## second transition state in the aqueous cleavage of the Zn-O bond of Zn(OH)(H2O)2-OSn(OH)3 (a cluster model of an oxide of In, Ga, Zn or Sn, such as IGZO or ITO) by HCl, 3 further explicit waters, etchant at 1 mol/L, its parts already together, a path on which the metal first binds the new group; at this point: Zn-O breaks
B3LYP-D4/C-PCM results
Zn–O distance to the leaving group: 2.568 Å
imaginary-mode frequency ν_i (magnitude): 76 cm^-1